Computed values

compound	symmetry	method	remark	result
Sc4Ge3	No. 220	r2SCAN	-	interband ε2 (3 eV) 14; interband ε2 (5 eV) 7.5
iridarsenite (iridium diarsenide)	-	r2SCAN	-	electrons per atom (filled shells, Ir 5d) 7.9; band centre from the valence band top (filled shells, Ir 5d) -3.14 eV; electrons per atom (filled shells, As 4s) 1.7; band centre from the valence band top (filled shells, As 4s) -11.14 eV; electrons per atom (filled shells, As 4p) 3.4; band centre from the valence band top (filled shells, As 4p) -3.67 eV
C13H3BBr6F2N2S	P-1	r2SCAN+rVV10	-	mean Bader basin volume (F) 15.7 Å³
BSF	No. 38	r2SCAN+rVV10	-	volume 16.9 Å³ per atom
Ni3AuSb8	No. 148	r2SCAN	-	nearest neighbours (Ni–Sb) 2.57 Å; nearest neighbours (Au–Sb) 2.78 Å
Ti2NiP2	No. 194	r2SCAN	-	bulk modulus 166 GPa
HgGeSe	No. 31	r2SCAN+rVV10	elastically unstable	elastic constant (C44) 6.0 GPa; elastic constant (C55) 14.3 GPa; elastic constant (C66) -1.1 GPa
TbInSnCl6	P312	r2SCAN+rVV10	-	nearest neighbours (Tb–Cl) 2.66 Å; nearest neighbours (Sn–Cl) 2.83 Å; nearest neighbours (In–Cl) 3.14 Å